Relaxed structures from a DFT study of Na on Al's site in Al2SbAs (P-4m2)

They can include metastable forms and reference structures, such as a clean host or a free molecule. Learned potentials proposed many of the starting structures, and made any amorphous part.

A periodic cell (Al23As12NaSb12, charge -2), relaxed in r2SCAN+rVV10:
48
Lattice="-4.1789 -8.3578 -5.9181 4.1789 -8.3578 5.9181 -8.3578 4.1789 5.9181" pbc="T T T"
Na -4.177 -6.249 -3.948
As -6.599 -6.275 -2.856
Al -2.053 -12.5 -1.623
Al -6.347 -8.329 -1.602
Al -1.989 -8.32 -1.578
Al -6.375 -4.209 -1.61
Al -2.001 -4.199 -1.572
Sb -4.176 -8.339 -0.068
Sb -4.187 -4.183 -0.079
Sb -8.402 -4.129 0.036
Sb -8.376 -8.378 0.061
Sb 0.045 -4.143 0.065
Al -0.013 -10.546 1.531
Al -4.208 -10.443 1.534
Al -4.174 -6.253 1.537
Al -4.118 -2.099 1.545
Al 0.051 -1.984 1.538
Al 0.017 -6.266 1.592
Al -8.348 -6.238 1.597
Al -8.255 -2.064 1.64
As -6.265 -10.46 2.939
As -2.121 -10.476 2.911
As 2.043 -10.5 2.942
As -6.231 -6.253 2.934
As -2.095 -6.267 2.928
As -2.052 -2.063 2.926
As 2.069 -6.285 2.979
As -10.434 -6.217 2.957
As -6.153 -2.088 2.954
As -10.137 -2.075 3.104
Al -6.322 -12.565 4.32
Al -2.103 -8.383 4.272
Al 2.112 -8.414 4.302
Al -6.305 -8.348 4.301
Al -6.248 -4.176 4.317
Al -2.079 -4.159 4.282
Al -6.258 0.002 4.326
Sb -8.382 -12.467 5.874
Sb -8.362 -8.413 5.856
Sb -4.182 -8.376 5.884
Sb -0.013 -8.368 5.87
Sb -4.157 -4.187 5.915
Sb 0.001 -4.194 5.88
Sb -8.305 -4.208 5.976
Al -4.245 -6.298 7.494
Al -0.119 -6.287 7.491
Al -4.209 -2.113 7.544
As -2.175 -6.289 8.85

A periodic cell (Al23As12NaSb12, atomic moments summing to 1 μB), relaxed in r2SCAN+rVV10 with forces of up to 0.11 eV/Å left:
48
Lattice="-4.1789 -8.3578 -5.9181 4.1789 -8.3578 5.9181 -8.3578 4.1789 5.9181" pbc="T T T"
Na -4.011 -6.286 -3.616
As -6.596 -6.236 -2.903
Al -2.09 -12.547 -1.604
Al -6.391 -8.296 -1.629
Al -6.405 -4.181 -1.623
Al -2.032 -8.392 -1.532
Al -2.047 -4.1 -1.535
Sb -4.23 -8.322 -0.076
Sb -4.235 -4.172 -0.071
Sb -8.421 -4.133 0.048
Sb -8.394 -8.353 0.057
Al -4.215 -10.431 1.514
Al -4.196 -6.25 1.541
Al -4.116 -2.071 1.526
Al -0.033 -10.596 1.609
Al -0.008 -6.255 1.592
Al -8.347 -6.238 1.602
Al -8.18 -2.046 1.594
Al 0.041 -1.921 1.619
As -2.151 -10.457 2.917
As -6.271 -10.437 2.911
As -6.255 -6.261 2.946
As 2.061 -6.272 2.946
As -2.116 -6.248 2.91
As -2.075 -2.034 2.929
As 2.065 -10.447 2.953
As -10.412 -6.242 2.981
As -6.125 -2.076 2.967
As -9.86 -2.064 3.332
Al -6.294 -12.509 4.293
Al -6.285 -8.366 4.295
Al -2.117 -8.353 4.257
Al 2.065 -8.344 4.313
Al -6.248 -4.177 4.299
Al -2.1 -4.143 4.259
Al -6.25 0.031 4.298
Sb -8.372 -12.358 5.876
Sb -8.358 -8.529 5.889
Sb -4.184 -8.346 5.89
Sb -0.047 -8.336 5.87
Sb -4.167 -4.167 5.898
Sb -0.033 -4.171 5.865
Sb -8.294 -4.249 5.976
Sb -8.292 0.093 5.974
Al -4.235 -6.261 7.483
Al -0.147 -6.249 7.472
Al -4.213 -2.098 7.518
As -2.186 -6.249 8.864

A periodic cell (Al23As12NaSb12, charge +2), relaxed in r2SCAN+rVV10:
48
Lattice="-4.1789 -8.3578 -5.9181 4.1789 -8.3578 5.9181 -8.3578 4.1789 5.9181" pbc="T T T"
Na -4.088 -6.172 -3.244
As -6.773 -6.224 -2.778
Al -2.107 -12.611 -1.646
Al -6.405 -8.338 -1.621
Al -6.39 -4.118 -1.606
Al -2.029 -8.392 -1.531
Al -2.015 -4.103 -1.544
Sb -4.237 -8.319 -0.08
Sb -4.215 -4.173 -0.066
Sb -8.432 -4.149 0.056
Al -4.191 -10.445 1.477
Al -4.219 -6.259 1.549
Al -4.121 -2.061 1.514
Al -0.019 -6.263 1.556
Al -8.344 -6.246 1.618
Al -8.162 -2.042 1.593
Al -0.008 -10.685 1.665
Al 0.058 -1.819 1.677
As -6.247 -10.451 2.851
As -2.143 -10.455 2.901
As -2.116 -6.249 2.873
As -2.081 -2.022 2.909
As -6.273 -6.297 2.961
As -10.388 -6.246 3.004
As -6.114 -2.099 2.97
As -9.808 -2.074 3.359
Al -2.103 -8.337 4.233
Al -2.097 -4.152 4.219
Al -6.257 0.029 4.244
Al -6.275 -12.467 4.269
Al -6.242 -8.432 4.27
Al 2.05 -8.293 4.29
Al -6.253 -4.205 4.29
Sb -0.031 -4.167 5.823
Sb -8.372 -12.07 5.887
Sb -8.35 -8.787 5.866
Sb -4.166 -8.359 5.878
Sb -0.045 -8.337 5.859
Sb -4.156 -4.183 5.866
Sb -8.288 -4.33 5.977
Sb -4.265 0.014 5.979
Sb -8.253 0.171 5.984
Al -4.226 -6.266 7.449
Al -0.196 -6.231 7.417
Al -4.197 -2.123 7.476
As -6.3 -2.106 8.788
As -6.246 -6.261 8.886
As -2.203 -6.226 8.876

A periodic cell (Al23As12NaSb12, charge +2, atomic moments summing to 1 μB), relaxed in r2SCAN+rVV10:
48
Lattice="-4.1789 -8.3578 -5.9181 4.1789 -8.3578 5.9181 -8.3578 4.1789 5.9181" pbc="T T T"
Na -4.157 -6.267 -3.174
As -6.849 -6.273 -2.756
Al -2.079 -12.613 -1.631
Al -6.357 -8.422 -1.626
Al -1.981 -8.402 -1.56
Al -6.395 -4.133 -1.61
Al -2.013 -4.099 -1.538
Sb -4.188 -8.334 -0.114
Sb -4.218 -4.21 -0.09
Sb -0.012 -16.269 -0.009
Sb -8.445 -4.166 0.028
Al -4.189 -10.454 1.459
Al -4.199 -6.286 1.533
Al -8.149 -2.054 1.547
Al -4.125 -2.095 1.492
Al -8.33 -6.269 1.586
Al -0.002 -6.268 1.555
Al -0.014 -10.668 1.659
Al 0.076 -1.864 1.66
As -6.245 -10.447 2.835
As -2.152 -10.473 2.887
As -6.26 -6.309 2.938
As -2.1 -6.28 2.865
As -6.124 -2.097 2.948
As -2.068 -2.082 2.882
As 2.081 -10.437 2.969
As -10.374 -6.269 2.992
As -9.844 -2.067 3.277
Al -2.098 -8.36 4.228
Al -2.074 -4.193 4.217
Al -6.298 -12.461 4.259
Al -6.239 -8.437 4.263
Al 2.055 -8.286 4.292
Al -6.226 -4.208 4.259
Al -6.269 0.018 4.26
Sb -4.144 -4.185 5.847
Sb -0.01 -4.201 5.836
Sb -8.325 -8.783 5.898
Sb -4.163 -8.351 5.863
Sb -0.041 -8.353 5.858
Sb -8.257 -4.32 5.949
Sb -4.232 0.01 5.92
Sb -8.282 0.144 5.961
Al -4.264 -6.26 7.444
Al -0.283 -6.261 7.428
Al -4.182 -2.12 7.45
As -6.279 -2.093 8.786
As -2.268 -6.233 8.884

A periodic cell (Al23As12NaSb12, charge -1, atomic moments summing to 0.5 μB), relaxed in r2SCAN+rVV10 with forces of up to 0.12 eV/Å left:
48
Lattice="-4.1789 -8.3578 -5.9181 4.1789 -8.3578 5.9181 -8.3578 4.1789 5.9181" pbc="T T T"
Na -4.104 -6.252 -3.82
As -2.061 -10.367 -2.915
As -6.586 -6.251 -2.916
Al -2.103 -12.514 -1.635
Al -6.37 -8.29 -1.61
Al -6.396 -4.212 -1.609
Al -1.98 -8.301 -1.524
Al -1.995 -4.185 -1.519
Sb -4.197 -8.31 -0.075
Sb -4.208 -4.171 -0.078
Sb -8.381 -8.351 0.068
Sb 0.065 -8.436 0.097
Sb -8.408 -4.118 0.056
Sb 0.058 -4.076 0.1
Al -4.194 -10.419 1.511
Al -4.186 -6.237 1.544
Al -4.111 -2.086 1.542
Al -0.014 -10.606 1.619
Al 0.003 -6.255 1.605
Al -8.358 -6.228 1.616
Al -8.208 -2.048 1.647
Al 0.059 -1.902 1.622
As -2.138 -10.474 2.926
As -6.255 -10.439 2.909
As -2.107 -6.252 2.929
As -6.245 -6.242 2.943
As -2.059 -2.031 2.938
As 2.056 -10.498 2.982
As 2.066 -6.276 2.966
As -6.13 -2.071 2.973
As -10.061 -2.06 3.16
Al -6.277 -12.519 4.288
Al -6.267 -8.353 4.275
Al -2.114 -8.366 4.267
Al 2.059 -8.377 4.296
Al -6.257 -4.165 4.321
Al -2.09 -4.141 4.271
Al -6.26 0.021 4.334
Sb -8.374 -12.393 5.834
Sb -8.365 -8.47 5.825
Sb -4.183 -8.363 5.899
Sb -0.038 -8.343 5.883
Sb -4.164 -4.17 5.911
Sb -0.019 -4.184 5.882
Al -4.259 -6.272 7.497
Al -0.161 -6.265 7.501
Al -4.207 -2.097 7.534
As -2.203 -6.266 8.869

A periodic cell (Al23As12NaSb12, charge +1, atomic moments summing to 0.5 μB), relaxed in r2SCAN+rVV10:
48
Lattice="-4.1789 -8.3578 -5.9181 4.1789 -8.3578 5.9181 -8.3578 4.1789 5.9181" pbc="T T T"
Na -4.007 -6.275 -3.326
As -6.635 -6.231 -2.911
Al -2.117 -12.599 -1.633
Al -6.404 -8.289 -1.626
Al -6.423 -4.187 -1.61
Al -2.01 -8.389 -1.504
Al -2.033 -4.098 -1.499
Sb -4.231 -8.31 -0.09
Sb -4.246 -4.178 -0.067
Sb -8.401 -8.339 0.056
Sb -8.432 -4.133 0.069
Al -4.184 -10.434 1.473
Al -4.21 -6.258 1.549
Al -4.121 -2.07 1.523
Al -0.025 -6.257 1.57
Al -8.344 -6.243 1.613
Al -8.161 -2.042 1.607
Al -0.021 -10.687 1.679
Al 0.053 -1.825 1.686
As -2.155 -10.477 2.921
As -6.24 -10.441 2.856
As -2.119 -6.252 2.895
As -2.081 -2.013 2.926
As 2.09 -10.451 2.984
As -6.268 -6.283 2.965
As -10.389 -6.238 3.012
As -6.116 -2.076 2.983
As -9.791 -2.059 3.387
Al -2.112 -8.354 4.246
Al -2.095 -4.143 4.238
Al -6.266 -12.464 4.277
Al -6.246 -8.418 4.274
Al 2.025 -8.299 4.299
Al -6.245 -4.189 4.303
Al -6.253 0.041 4.302
Sb -0.034 -4.182 5.846
Sb -8.372 -12.108 5.859
Sb -8.352 -8.761 5.867
Sb -4.176 -8.353 5.893
Sb -0.061 -8.331 5.877
Sb -4.158 -4.174 5.884
Sb -8.283 -4.332 5.991
Sb -8.285 0.174 5.994
Al -4.234 -6.257 7.477
Al -0.188 -6.238 7.469
Al -4.197 -2.102 7.485
As -6.302 -2.101 8.805
As -2.211 -6.228 8.888

A periodic cell (Al23As12NaSb12, charge +1, atomic moments summing to 1.4 μB), relaxed in r2SCAN+rVV10:
48
Lattice="-4.1789 -8.3578 -5.9181 4.1789 -8.3578 5.9181 -8.3578 4.1789 5.9181" pbc="T T T"
Na -4.116 -6.251 -3.454
As -6.785 -6.253 -2.776
Al -2.056 -12.545 -1.579
Al -6.35 -8.397 -1.634
Al -2.015 -8.398 -1.557
Al -6.371 -4.112 -1.632
Al -2.021 -4.095 -1.553
Sb -4.205 -8.328 -0.081
Sb -4.211 -4.188 -0.085
Sb 0.002 -16.491 0.041
Sb 0.013 -12.723 0.036
Sb -8.431 -4.156 0.016
Al -4.224 -10.43 1.52
Al -4.192 -6.258 1.541
Al -4.11 -2.077 1.501
Al -0.019 -10.568 1.609
Al 0.018 -6.252 1.605
Al -8.332 -6.248 1.599
Al -8.165 -2.051 1.56
Al 0.073 -1.935 1.616
As -6.277 -10.424 2.913
As -2.146 -10.427 2.893
As -6.248 -6.272 2.942
As -2.102 -6.251 2.895
As -6.116 -2.082 2.939
As -2.058 -2.083 2.893
As 2.058 -10.421 2.966
As -10.394 -6.261 2.985
As 2.088 -6.25 2.956
As -9.867 -2.069 3.285
Al -2.11 -8.34 4.248
Al -6.327 -12.491 4.288
Al -6.299 -8.369 4.312
Al 2.113 -8.323 4.328
Al -6.241 -4.176 4.273
Al -2.101 -4.166 4.251
Al -6.267 0.017 4.266
Sb -4.175 -8.338 5.874
Sb -0.026 -8.339 5.852
Sb -4.165 -4.171 5.895
Sb -0.025 -4.165 5.863
Sb -4.226 0.012 5.94
Sb -8.276 -4.227 5.961
Sb -8.284 0.085 5.971
Al -0.239 -6.254 7.431
Al -4.267 -6.263 7.477
Al -4.197 -2.098 7.508
As -2.236 -6.24 8.874

A periodic cell (Al23As12NaSb12, charge +2, atomic moments summing to 1 μB), relaxed in r2SCAN+rVV10:
48
Lattice="-4.1789 -8.3578 -5.9181 4.1789 -8.3578 5.9181 -8.3578 4.1789 5.9181" pbc="T T T"
Na -4.148 -6.12 -3.182
As -6.844 -6.315 -2.743
Al -2.097 -12.642 -1.629
Al -6.344 -8.461 -1.623
Al -6.418 -4.172 -1.584
Al -1.994 -8.43 -1.548
Al -2.012 -4.121 -1.514
Sb -4.192 -8.366 -0.096
Sb -4.225 -4.242 -0.076
Sb -0.028 -16.275 0.013
Sb -8.467 -4.183 0.053
Al -4.192 -10.488 1.472
Al -4.205 -6.317 1.547
Al -4.134 -2.124 1.503
Al -8.336 -6.294 1.595
Al -0.008 -6.304 1.561
Al -8.163 -2.072 1.566
Al -0.022 -10.694 1.675
Al 0.071 -1.886 1.674
As -6.25 -10.48 2.845
As -2.161 -10.515 2.906
As -6.267 -6.335 2.948
As -2.104 -6.318 2.875
As -2.073 -2.12 2.889
As 2.076 -10.464 2.984
As -10.379 -6.296 3.002
As -6.131 -2.123 2.959
As -9.846 -2.095 3.306
Al -2.107 -8.396 4.242
Al -2.079 -4.231 4.227
Al -6.316 -12.486 4.279
Al -6.238 -8.465 4.265
Al 2.049 -8.307 4.303
Al -6.231 -4.235 4.27
Al -6.273 -0.008 4.269
Sb -0.017 -4.237 5.85
Sb -8.331 -8.813 5.887
Sb -4.173 -8.373 5.877
Sb -0.048 -8.381 5.87
Sb -4.148 -4.213 5.857
Sb -4.228 -0.01 5.919
Sb -8.264 -4.358 5.958
Sb -8.278 0.118 5.978
Al -0.284 -6.293 7.446
Al -4.269 -6.283 7.458
Al -4.182 -2.141 7.452
As -6.282 -2.121 8.787
As -2.273 -6.257 8.898

A periodic cell (Al23As12NaSb12, charge +1, atomic moments summing to 0.5 μB), relaxed in r2SCAN+rVV10 with forces of up to 0.13 eV/Å left:
48
Lattice="-4.1789 -8.3578 -5.9181 4.1789 -8.3578 5.9181 -8.3578 4.1789 5.9181" pbc="T T T"
Na -4.023 -5.922 -3.298
As -6.638 -6.248 -2.916
Al -2.139 -12.589 -1.646
Al -6.4 -8.295 -1.629
Al -6.443 -4.195 -1.611
Al -2.04 -8.377 -1.514
Al -2.017 -4.089 -1.485
Sb -4.244 -8.312 -0.08
Sb -4.251 -4.174 -0.074
Sb -0.029 -16.244 -0.016
Sb -8.405 -8.339 0.047
Sb -8.444 -4.131 0.07
Al -4.195 -10.436 1.476
Al -4.215 -6.251 1.543
Al -4.135 -2.067 1.521
Al -0.029 -6.258 1.573
Al -8.356 -6.245 1.608
Al -8.179 -2.039 1.605
Al -0.026 -10.656 1.672
Al 0.04 -1.802 1.689
As -2.163 -10.483 2.92
As -6.252 -10.445 2.859
As -2.126 -6.253 2.893
As -2.093 -2.018 2.924
As 2.083 -10.442 2.99
As -6.275 -6.273 2.954
As -10.403 -6.229 3.008
As -6.132 -2.072 2.979
As -9.817 -2.059 3.375
Al -2.118 -8.356 4.244
Al -2.109 -4.147 4.238
Al -6.296 -12.457 4.296
Al -6.239 -8.407 4.255
Al 2.03 -8.289 4.321
Al -6.255 -4.184 4.299
Al -6.262 0.043 4.3
Sb -8.358 -8.724 5.829
Sb -0.048 -4.182 5.846
Sb -4.181 -8.35 5.891
Sb -0.072 -8.325 5.88
Sb -4.171 -4.175 5.885
Sb -8.3 -4.317 5.977
Sb -8.281 0.183 6.008
Al -4.244 -6.257 7.479
Al -0.201 -6.235 7.477
Al -4.205 -2.099 7.482
As -6.306 -2.103 8.808
As -2.225 -6.219 8.896

A periodic cell (Al23As12NaSb12, atomic moments summing to 1 μB), relaxed in r2SCAN+rVV10:
48
Lattice="-4.1789 -8.3578 -5.9181 4.1789 -8.3578 5.9181 -8.3578 4.1789 5.9181" pbc="T T T"
Na -3.936 -6.248 -3.765
As -6.507 -6.24 -2.959
Al -6.369 -8.282 -1.652
Al -2.102 -12.534 -1.64
Al -2.042 -8.393 -1.55
Al -6.386 -4.198 -1.648
Al -2.044 -4.09 -1.552
Sb -4.223 -8.321 -0.08
Sb -4.224 -4.169 -0.086
Sb -8.377 -8.34 0.032
Sb -8.406 -4.131 0.02
Al -4.204 -10.431 1.502
Al -4.179 -6.243 1.525
Al -4.104 -2.069 1.509
Al -0.032 -10.586 1.583
Al -8.341 -6.23 1.582
Al -0.006 -6.249 1.571
Al -8.17 -2.049 1.575
Al 0.036 -1.916 1.597
As -2.14 -10.458 2.905
As -6.263 -10.431 2.893
As -6.243 -6.247 2.92
As -2.107 -6.247 2.902
As -6.115 -2.067 2.95
As -2.066 -2.033 2.918
As -10.416 -6.231 2.95
As -9.847 -2.062 3.329
Al -2.109 -8.357 4.248
Al -6.278 -12.508 4.268
Al -6.27 -8.351 4.264
Al 2.062 -8.343 4.274
Al -6.237 -4.168 4.28
Al -2.094 -4.141 4.25
Al -6.238 0.038 4.283
Sb -8.371 -12.388 5.823
Sb -8.357 -8.479 5.826
Sb -4.182 -8.343 5.877
Sb -0.033 -8.334 5.852
Sb -8.29 -4.239 5.95
Sb -4.162 -4.164 5.888
Sb -0.025 -4.173 5.853
Sb -8.287 0.097 5.954
Al -4.211 -6.258 7.469
Al -0.101 -6.252 7.465
Al -4.201 -2.086 7.495
As -6.286 -6.27 8.837
As -2.152 -6.247 8.84
As -6.292 -2.084 8.836

A periodic cell (Al23As12NaSb12, charge -1, atomic moments summing to 0.5 μB), relaxed in r2SCAN+rVV10:
48
Lattice="-4.1789 -8.3578 -5.9181 4.1789 -8.3578 5.9181 -8.3578 4.1789 5.9181" pbc="T T T"
Na -4.135 -6.482 -3.848
As -6.596 -6.274 -2.911
Al -2.085 -12.556 -1.637
Al -6.376 -8.316 -1.613
Al -6.396 -4.228 -1.616
Al -1.985 -8.333 -1.55
Al -2.021 -4.217 -1.548
Sb -4.2 -8.348 -0.093
Sb -4.213 -4.214 -0.083
Sb 0.053 -8.492 0.074
Sb -8.411 -4.152 0.052
Sb 0.04 -4.13 0.067
Al -4.2 -10.457 1.496
Al -4.193 -6.284 1.535
Al -4.117 -2.13 1.534
Al -0.028 -10.674 1.578
Al -8.358 -6.268 1.605
Al -0.006 -6.307 1.575
Al -8.226 -2.076 1.635
Al 0.056 -1.98 1.617
As -6.258 -10.475 2.896
As -2.14 -10.504 2.906
As 2.04 -10.543 2.944
As -6.251 -6.289 2.939
As -2.108 -6.287 2.91
As 2.054 -6.31 2.944
As -2.064 -2.066 2.93
As -10.418 -6.232 2.994
As -6.141 -2.111 2.956
As -10.094 -2.088 3.126
Al -2.114 -8.397 4.249
Al 2.029 -8.423 4.249
Al -6.25 -12.567 4.254
Al -6.288 -8.397 4.281
Al -6.263 -4.205 4.307
Al -2.092 -4.179 4.259
Al -6.263 -0.018 4.316
Sb -8.369 -8.587 5.849
Sb -4.184 -8.401 5.877
Sb -0.038 -8.39 5.869
Sb -4.166 -4.208 5.896
Sb -0.017 -4.222 5.864
Sb -4.214 -0.036 5.981
Al -4.26 -6.313 7.478
Al -0.152 -6.305 7.476
Al -4.213 -2.143 7.525
As -2.196 -6.312 8.839
Sb -4.199 -4.164 11.677

A periodic cell (Al47As24NaSb24, atomic moments summing to 1 μB), relaxed in r2SCAN+rVV10:
96
Lattice="0 8.3578 11.8363 8.3578 -12.5367 0 8.3578 12.5367 0" pbc="T T T"
Sb 8.358 -12.37 0
Sb 8.367 -8.546 0.005
Sb 4.171 -4.177 0.004
Sb 8.36 -4.25 0.034
Sb 12.535 -4.167 0.006
Sb 8.357 -0.006 0.017
Sb 8.351 8.436 0.013
Al 8.347 -6.405 1.591
Al 4.194 -2.083 1.591
Al 8.362 -2.12 1.606
Al 12.54 -2.071 1.592
Al 4.366 2.096 1.575
Al 8.396 2.104 1.594
Al 12.435 2.093 1.611
Al 4.19 6.268 1.587
Al 8.362 6.305 1.589
Al 12.534 6.258 1.585
Al 8.351 10.574 1.597
Na 8.53 -10.466 2.267
As 6.256 -6.3 2.962
As 10.454 -6.273 2.95
As 6.269 -2.099 2.969
As 10.451 -2.091 2.963
As 6.378 2.097 2.982
As 10.399 2.095 2.986
As 14.358 2.099 3.023
As 6.274 6.281 2.957
As 10.444 6.268 2.955
As 6.262 10.487 2.967
As 10.456 10.456 2.957
As 2.645 2.101 3.277
Al 6.267 -4.204 4.317
Al 10.447 -4.181 4.322
Al 6.295 -0.005 4.323
Al 10.447 -0.001 4.33
Al 14.528 0.052 4.324
Al 14.522 4.143 4.327
Al 6.29 4.193 4.322
Al 10.439 4.185 4.335
Al 6.273 8.381 4.309
Al 10.44 8.353 4.32
Al 2.143 -0.046 4.384
Al 2.142 4.243 4.391
Sb 8.355 -4.184 5.914
Sb 8.366 -0.006 5.937
Sb 8.355 4.184 5.943
Sb 16.682 4.169 5.875
Sb 4.187 8.354 5.909
Sb 8.351 8.366 5.918
Sb 12.529 8.352 5.912
Sb 8.328 12.569 5.875
Sb 4.237 -0.017 5.974
Sb 12.502 -0.025 5.973
Sb 4.24 4.202 5.981
Sb 12.493 4.211 5.981
Al 8.351 -6.281 7.496
Al 8.365 -2.103 7.522
Al 4.192 2.089 7.545
Al 8.358 2.084 7.531
Al 12.526 2.091 7.524
Al 8.36 6.279 7.524
Al 4.169 10.425 7.529
Al 12.542 10.409 7.538
Al 8.352 10.473 7.486
Al 8.363 14.64 7.496
Al 4.204 6.307 7.553
Al 12.512 6.291 7.554
As 6.271 -2.1 8.878
As 10.453 -2.11 8.883
As 6.278 2.079 8.913
As 10.446 2.085 8.895
As 2.086 6.27 8.867
As 6.289 6.274 8.909
As 10.424 6.276 8.912
As 14.627 6.276 8.882
As 6.273 10.454 8.873
As 10.431 10.456 8.869
As 6.274 14.641 8.868
As 10.44 14.645 8.876
Al 10.427 -0.021 10.244
Al 2.083 4.196 10.243
Al 14.626 4.19 10.242
Al 2.067 8.356 10.249
Al 10.434 8.365 10.246
Al 6.268 12.552 10.227
Al 10.443 12.552 10.226
Al 6.276 -0.031 10.267
Al 6.277 4.171 10.265
Al 10.438 4.168 10.257
Al 6.28 8.371 10.25
Al 14.631 8.364 10.258
Sb 4.178 8.362 11.834
Sb 12.521 8.372 11.833
Sb 4.18 12.541 11.829
Sb 12.516 12.529 11.829
Sb 8.353 12.562 11.826

A periodic cell (Al47As24NaSb24, charge +1, atomic moments summing to 0.5 μB), relaxed in r2SCAN+rVV10:
96
Lattice="0 8.3578 11.8363 8.3578 -12.5367 0 8.3578 12.5367 0" pbc="T T T"
Sb 8.349 -12.155 0.001
Sb 4.163 -4.174 0.025
Sb 12.529 -4.172 0.019
Sb 4.176 0.003 0.002
Sb 8.349 -0.028 0.042
Sb 12.496 0.02 0
Sb 8.348 4.23 0.003
Sb 12.496 4.169 0
Sb 8.346 8.534 0.035
Sb 8.348 -4.345 0.06
Al 8.36 -2.165 1.619
Al 4.19 -2.079 1.6
Al 12.525 -2.069 1.592
Al 4.394 2.095 1.575
Al 8.389 2.111 1.601
Al 12.393 2.096 1.61
Al 4.188 6.263 1.594
Al 8.354 6.349 1.597
Al 12.52 6.254 1.591
Al 8.338 -6.512 1.658
Al 8.336 10.679 1.656
Na 0.174 2.077 2.57
As 6.234 -6.329 2.981
As 10.458 -6.3 2.969
As 6.266 -2.108 2.973
As 10.445 -2.096 2.973
As 6.386 2.101 3.002
As 10.381 2.098 3.006
As 14.316 2.104 3.018
As 6.271 6.288 2.963
As 10.431 6.272 2.961
As 6.241 10.513 2.982
As 10.452 10.476 2.967
As 2.714 2.1 3.323
Al 6.253 -4.213 4.318
Al 10.441 -4.187 4.325
Al 6.288 -0.012 4.327
Al 10.434 -0.003 4.34
Al 14.501 0.074 4.342
Al 6.289 4.202 4.34
Al 6.272 8.385 4.311
Al 10.425 8.354 4.319
Al 2.149 -0.05 4.412
Al 14.486 4.124 4.359
Al 2.166 4.242 4.439
Al 10.429 4.191 4.353
Sb 8.343 -4.194 5.904
Sb 8.353 -0.008 5.94
Sb 16.671 4.173 5.883
Sb 4.185 8.345 5.911
Sb 12.512 8.335 5.914
Sb 8.345 8.366 5.921
Sb 8.316 12.569 5.879
Sb 4.241 -0.004 5.993
Sb 12.484 -0.003 5.986
Sb 4.257 4.217 6.025
Sb 8.351 4.192 5.962
Sb 12.469 4.201 6.017
Al 8.344 -6.271 7.505
Al 8.353 -2.111 7.504
Al 8.352 2.078 7.538
Al 8.348 6.285 7.54
Al 4.191 10.426 7.515
Al 12.502 10.405 7.524
Al 8.343 10.471 7.491
Al 8.353 14.642 7.507
Al 4.189 2.092 7.582
Al 12.512 2.088 7.567
Al 4.2 6.319 7.589
Al 12.502 6.293 7.581
As 6.243 -2.098 8.839
As 10.46 -2.111 8.836
As 6.288 2.059 8.935
As 10.419 2.066 8.927
As 2.066 6.29 8.894
As 6.288 6.268 8.938
As 10.407 6.266 8.928
As 14.63 6.3 8.902
As 6.274 10.453 8.882
As 10.411 10.455 8.878
As 6.275 14.652 8.892
As 10.422 14.656 8.892
Al 10.441 -0.068 10.237
Al 2.073 8.4 10.243
Al 6.268 12.554 10.233
Al 10.427 12.556 10.229
Al 6.242 -0.069 10.261
Al 2.078 4.211 10.261
Al 6.266 4.155 10.285
Al 10.427 4.155 10.278
Al 14.618 4.21 10.258
Al 6.283 8.372 10.263
Al 10.408 8.361 10.252
Al 14.599 8.406 10.257
Sb 8.357 -0.395 11.831
Sb 4.181 12.539 11.833

A periodic cell (Al47As24NaSb24, charge -2), relaxed in r2SCAN+rVV10:
96
Lattice="0 8.3578 11.8363 8.3578 -12.5367 0 8.3578 12.5367 0" pbc="T T T"
Sb 8.355 -12.466 0.002
Sb 8.359 -4.159 0.015
Sb 8.357 0.015 0.005
Sb 8.36 8.352 0.004
Al 8.359 -6.325 1.516
Al 8.359 10.507 1.526
Al 4.179 -2.072 1.587
Al 8.361 -2.071 1.601
Al 12.542 -2.072 1.584
Al 4.268 2.09 1.611
Al 8.357 2.099 1.596
Al 12.447 2.089 1.609
Al 4.173 6.257 1.575
Al 8.358 6.258 1.58
Al 12.543 6.257 1.574
Na 8.359 -10.432 1.995
As 6.274 -6.283 2.934
As 10.442 -6.282 2.936
As 6.266 6.271 2.946
As 10.449 6.272 2.946
As 6.272 10.466 2.945
As 10.444 10.467 2.943
As 6.267 -2.086 2.962
As 10.453 -2.085 2.963
As 6.329 2.092 2.966
As 10.385 2.091 2.963
As 2.402 2.09 3.096
As 14.313 2.09 3.092
Al 6.271 -4.199 4.304
Al 10.444 -4.199 4.304
Al 2.167 0.024 4.332
Al 6.272 0.004 4.335
Al 10.445 0.005 4.335
Al 14.551 0.024 4.33
Al 2.16 4.162 4.322
Al 6.271 4.184 4.32
Al 10.444 4.183 4.316
Al 14.552 4.162 4.32
Al 6.266 8.376 4.299
Al 10.451 8.377 4.299
Sb 8.356 -8.37 5.854
Sb 8.357 -4.182 5.912
Sb 8.359 -0.007 5.937
Sb 4.21 4.225 5.948
Sb 8.36 4.19 5.916
Sb 12.503 4.224 5.945
Sb 4.179 8.36 5.904
Sb 8.36 8.367 5.901
Sb 12.538 8.359 5.906
Sb 8.359 12.556 5.861
Sb 4.211 -0.037 5.971
Sb 12.509 -0.041 5.97
Al 8.358 -6.297 7.485
Al 8.357 -2.102 7.537
Al 4.185 2.105 7.496
Al 8.361 2.101 7.52
Al 12.534 2.104 7.493
Al 4.209 6.29 7.532
Al 8.356 6.282 7.51
Al 12.505 6.288 7.53
Al 4.141 10.419 7.549
Al 12.575 10.42 7.548
Al 8.359 10.476 7.482
Al 8.358 14.633 7.478
As 14.613 6.254 8.847
As 6.28 -2.113 8.91
As 10.434 -2.11 8.91
As 6.257 2.106 8.865
As 10.463 2.106 8.866
As 2.1 6.256 8.85
As 6.286 6.292 8.896
As 10.426 6.291 8.894
As 6.272 10.452 8.864
As 10.444 10.451 8.864
As 6.27 14.631 8.855
As 10.445 14.631 8.854
Al 6.318 0.02 10.245
Al 10.396 0.02 10.248
Al 2.082 4.18 10.225
Al 6.278 4.186 10.241
Al 10.438 4.185 10.24
Al 14.635 4.18 10.226
Al 6.261 12.547 10.227
Al 10.455 12.547 10.226
Al 2.026 8.318 10.26
Al 14.684 8.313 10.258
Al 6.268 8.376 10.252
Al 10.444 8.374 10.251
Sb 8.356 -0.064 11.817
Sb 4.176 4.186 11.827
Sb 12.541 4.185 11.825
Sb 4.166 8.37 11.819
Sb 12.546 8.369 11.817
Sb 4.172 12.523 11.814
Sb 8.359 12.53 11.817
Sb 12.544 12.523 11.813
